DFT results

Crystal, Space group, Theory, Result
Sr2AuGa3Ge4, P-4m2, r²SCAN, imaginary part of the dielectric constant due to interband transitions at 3 eV 18; imaginary part of the dielectric constant due to interband transitions at 5 eV 6.2
ScAuIn2, P4/mmm, r²SCAN, imaginary part of the dielectric constant due to interband transitions at 3 eV 13; imaginary part of the dielectric constant due to interband transitions at 5 eV 7.6
LaMgZnGa2, I-4m2, r²SCAN, imaginary part of the dielectric constant due to interband transitions at 3 eV 16; imaginary part of the dielectric constant due to interband transitions at 5 eV 7.1
Ta5Mo4Au, P4/mmm, r²SCAN, imaginary part of the dielectric constant due to interband transitions at 0.5 eV 93; imaginary part of the dielectric constant due to interband transitions at 0.75 eV 62; imaginary part of the dielectric constant due to interband transitions at 1 eV 45; imaginary part of the dielectric constant due to interband transitions at 1.25 eV 41; imaginary part of the dielectric constant due to interband transitions at 1.5 eV 31; imaginary part of the dielectric constant due to interband transitions at 2 eV 23
Ru3CuAl4, Pmmm, r²SCAN, imaginary part of the dielectric constant due to interband transitions at 0.5 eV 26; imaginary part of the dielectric constant due to interband transitions at 0.75 eV 23; imaginary part of the dielectric constant due to interband transitions at 1 eV 21; imaginary part of the dielectric constant due to interband transitions at 1.25 eV 21; imaginary part of the dielectric constant due to interband transitions at 1.5 eV 17; imaginary part of the dielectric constant due to interband transitions at 2 eV 18
Ca4Pd3Zn, I4/mcm, r²SCAN, imaginary part of the dielectric constant due to interband transitions at 3 eV 6.8; imaginary part of the dielectric constant due to interband transitions at 5 eV 3.6
SrMg2Ga4Al, R-3m, r²SCAN, imaginary part of the dielectric constant due to interband transitions at 3 eV 11; imaginary part of the dielectric constant due to interband transitions at 5 eV 2.9
Pt3As2, Ibam, r²SCAN, imaginary part of the dielectric constant due to interband transitions at 3 eV 16; imaginary part of the dielectric constant due to interband transitions at 5 eV 9.3
Co3RhSe8, C2/m, r²SCAN+rVV10, imaginary part of the dielectric constant due to interband transitions at 3 eV 11; imaginary part of the dielectric constant due to interband transitions at 5 eV 6.2
Sc2RhGa8, P4/mmm, r²SCAN, imaginary part of the dielectric constant due to interband transitions at 0.5 eV 47; imaginary part of the dielectric constant due to interband transitions at 0.75 eV 36; imaginary part of the dielectric constant due to interband transitions at 1 eV 35; imaginary part of the dielectric constant due to interband transitions at 1.25 eV 38; imaginary part of the dielectric constant due to interband transitions at 1.5 eV 32; imaginary part of the dielectric constant due to interband transitions at 2 eV 32
CrPd2Pt, P4/mmm, r²SCAN, imaginary part of the dielectric constant due to interband transitions at 0.5 eV 136; imaginary part of the dielectric constant due to interband transitions at 0.75 eV 67; imaginary part of the dielectric constant due to interband transitions at 1 eV 39; imaginary part of the dielectric constant due to interband transitions at 1.25 eV 30; imaginary part of the dielectric constant due to interband transitions at 1.5 eV 21; imaginary part of the dielectric constant due to interband transitions at 2 eV 13
LaNiSb, P63/mmc, r²SCAN, imaginary part of the dielectric constant due to interband transitions at 0.5 eV 3.8; imaginary part of the dielectric constant due to interband transitions at 0.75 eV 30; imaginary part of the dielectric constant due to interband transitions at 1 eV 21; imaginary part of the dielectric constant due to interband transitions at 1.25 eV 20; imaginary part of the dielectric constant due to interband transitions at 1.5 eV 17; imaginary part of the dielectric constant due to interband transitions at 2 eV 14
Ca2FeRuB2, P-4m2, r²SCAN+rVV10, imaginary part of the dielectric constant due to interband transitions at 0.5 eV 42; imaginary part of the dielectric constant due to interband transitions at 0.75 eV 39; imaginary part of the dielectric constant due to interband transitions at 1 eV 22; imaginary part of the dielectric constant due to interband transitions at 1.25 eV 23; imaginary part of the dielectric constant due to interband transitions at 1.5 eV 14; imaginary part of the dielectric constant due to interband transitions at 2 eV 10
LaGaN, R-3m, r²SCAN, imaginary part of the dielectric constant due to interband transitions at 3 eV 8.0; imaginary part of the dielectric constant due to interband transitions at 5 eV 12
La2Mg3Ag2, C2/m, r²SCAN, imaginary part of the dielectric constant due to interband transitions at 3 eV 6.7; imaginary part of the dielectric constant due to interband transitions at 5 eV 4.4
Th2RuSe, R-3m, r²SCAN+rVV10, imaginary part of the dielectric constant due to interband transitions at 3 eV 17; imaginary part of the dielectric constant due to interband transitions at 5 eV 15